Simulation summary

A chromium substitutional on lanthanum (Cr_La) in hexagonal La2O3 (P-3m1) (charge -2, spin 5/2, about C1 symmetry, nucleus: La with 7 O at 2.39 to 2.76 Å, 5.4 Å from the atom with the most spin) was studied in r²SCAN on HSE06 geometries (remark: hardly checked against measurements for such a metal; this charge is never the stable one; the ground state is unsure; the isotropic part lacks core polarization), where its isotropic HFCC for lanthanum-139 equals 3.00 MHz and its axial component T of the ¹³⁹La A-tensor (A∥ = a_iso + 2T) equals 0.27 MHz.